ferroelectric orthorhombic HfO₂, W-for-Hf substitution, charge -1, spin 3/2, about C1 symmetry, nucleus: O with 2 Hf at 2.01 to 2.11 Å and 1 W at 2.07 Å, 2.07 Å from the atom with the most spin by PBEsol on HSE06 geometries (remark: the electron may be partly the host's own; the sign means little, as η is near 1) -> ¹⁷O CQ -2.36 MHz
amorphous indium-zinc oxide (1:1 In:Zn), In atom (bonded to 5 O; to 6 O without the defect; 2.22 Å from the defect) at an O vacancy (charge +2; the missing O was bonded to 2 In and 2 Zn; nearest metals In at 2.1 Å, In at 2.2 Å, Zn at 2.4 Å, Zn at 2.7 Å and Zn at 3.3 Å) by r2SCAN (remark: such values missed their lab check, which had only other elements; a learned potential made the glass) -> ¹¹⁵In C_Q 211 MHz, quadrupolar asymmetry 0.70